Computed values

RPBE predicts that diffusion of H along the fcc Ag Σ5 (310)[001] symmetric tilt GB (remark: the same calculation in r2SCAN missed its lab check) has a solute segregation energy from the preferred site in bulk silver (negative for binding) of -0.19 eV. ωB97X-D3(BJ) predicts that gaseous NiF(dmap)⁺ (doublet, cation of: (1-dimethylamino-2-propoxo)fluoronickel) has a Ni Hirshfeld charge of 0.56 e, a F Hirshfeld charge of -0.25 e, a Hirshfeld charge on the 1-dimethylamino-2-propoxo ligand of 0.68 e, a Hirshfeld spin on Ni of 0.72, a Hirshfeld spin on F of 0.07 and a Hirshfeld spin population on the 1-dimethylamino-2-propoxo ligand of 0.21. HSE06 predicts that tetragonal (P42/nmc) ZrO2 with Si on 6.25% of the cation sites, with the dopants filling adjacent cation planes in turn, normal to the polar phase's b axis (stress-free, Zr30Si2O64 cell) (remark: not checked against measurements) has a shortest edge length of the pseudo-cubic unit cell of 5.060 Å, a median of the three pseudocubic lattice parameters of 5.062 Å and a longest pseudocubic lattice constant of 5.157 Å. HSE06 gives a regular In-O bond near the interface of amorphous HfO2 on amorphous InGaZn4O7 (0.7 Å into the amorphous InGaZn4O7 from interface 2, total charge 0, reaction: among the atoms of In-O + H2O, a step that breaks Zn-O, O-Hf, Hf-O, Hf-O and O-H and forms In-O, Zn-O, Hf-O and O-H) (remark: one path at one site in one model; not checked against measurements) a ΔE = E_final − E_initial of 0.12 eV. RPBE//rev-vdW-DF2 predicts that CH3CCCCH2* dissociation to CH2CCCCH2* + H* on the CoSi2(110) surface exposing both Co and Si (remark: not checked against measurements) has a ΔE_rxn (species adsorbed separately) of 0.69 eV. LAK on r²SCAN geometries predicts that a Zn atom (bonded to 4 O; 2.96 Å from the defect) at an O vacancy (charge +2; the missing O was bonded to 2 In and 2 Zn; nearest metals Zn at 2.3 Å, In at 2.4 Å, Zn at 2.5 Å, In at 2.6 Å and Zn at 3.0 Å) in non-crystalline In–Ga–Zn oxide with [In]:[Ga]:[Zn] = 5:1:6 (remark: such values missed their lab check; a learned potential made the glass) has a ⁶⁷Zn quadrupole coupling C_Q (eQV_zz/h) of 18.5 MHz. PBEsol predicts that rock salt Al0.75Sc0.25N with In on 12.5% of the cation sites (stress-free, one quasi-random Al30Sc12In6N48 cell) (remark: the same calculation in HSE06 missed its lab check) has a computed band gap (counting any defect levels) of 1.75 eV. ωB97X-D3(BJ) predicts that gaseous GaMe3⁺ (doublet, cation of: trimethylgallium (TMGa)) has a shortest center-to-ligand Ga-C distance of 1.922 Å, a longest center-to-ligand Ga–C distance of 2.358 Å, a minimum C-Ga-C angle of 100 degrees and a maximum bond angle θ(C-Ga-C) of 159 degrees. ωB97M-V//ωB97X-D3(BJ) predicts that gas-phase bond cleavage in WH2Cl4⁻ yielding WH2Cl3 + Cl⁻ (remark: not checked against measurements; a structure keeps a stray imaginary mode) has a fragmentation energy at 0 K of 2.51 eV. r2SCAN gives the Cl dopant at the O site of amorphous In-Zn-O with cation ratio In:Zn = 2:1 (n-type limit (EF at the CBM), ½Cl2 and ½O2 reservoirs, O site with pre-defect bonds to In of 2.05, 2.10, 2.20 and 2.34 Å) (remark: a learned potential made the glass; not checked against measurements; one site in one model; in a larger cell the conduction band may take its electrons; includes a lasting rearrangement of the glass) a defect formation energy, q = -1 of 4.10 eV. ωB97M-V//ωB97X-D3(BJ) gives the gas-phase dissociation AlMe3(AsH3)⁻ (in loosely held pieces) → AlMe2(AsH3)⁻ + CH3 (remark: not checked against measurements) a fragmentation energy at 0 K of 3.32 eV. CCSD(T)//ωB97X-D3(BJ) gives the gas-phase ion-pair formation e⁻ + InMe(PH3) → In(PH3)⁺ + CH3⁻ + e⁻ (remark: not checked against measurements) a reaction threshold energy from thermochemistry at 0 K of 7.41 eV. scalar-relativistic Hartree-Fock gives an isolated pair of neutral C and Ge atoms (lowest electronic state found, classical scattering by the repulsive part of the potential, by centre-of-mass energy) (remark: not checked against measurements) a momentum-transfer cross section at 100 eV of 2.20 Å², a momentum-transfer cross section at 300 eV of 1.19 Å², a momentum-transfer cross section at 1000 eV of 0.560 Å² and a momentum-transfer cross section at 3000 eV of 0.234 Å². HSE06 ΔSCF on r²SCAN+rVV10 geometries gives a surface O atom (bonded to 2 Ga, and to Zn of the adsorbate; 0.4 Å below the adsorbate-free surface's top heavy atom) beside intact adsorbed ZnEt2 on pristine am-InGaZnO4 surface (adsorbate coverage of 0.86 per nm²) (remark: its lab check passed, but had no case like this; one small patch, and a learned potential made the glass; at best metastable, as a reacted form is lower) an O 1s core-level binding energy (CLBE, from the surface's pre-adsorption vacuum level, aligned to one measured peak) of 536.53 eV and a binding energy offset of the oxygen 1s photoemission peak from the substrate's own peak of 0.48 eV. ωB97X-D3(BJ) gives gaseous Si(NEt2)⁺ (singlet, cation of: (diethylamido)silicon) a vibrational zero-point energy of 3.812 eV. r2SCAN gives substitutional Fe on the In site (Fe_{In}) in Al7InN8 [Cm] (ordered alloy) a number of unpaired electrons (q = +1) of 4, a number of unpaired electrons (q = 0) of 5, a number of unpaired electrons (q = -1) of 4, a local magnetic moment on the Fe atom in charge state +1, within its PAW sphere of 3.36 μ_B, a local magnetic moment on the Fe atom in charge state 0, within its PAW sphere of 3.89 μ_B and a local magnetic moment on the Fe atom in charge state -1, within its PAW sphere of 3.40 μ_B.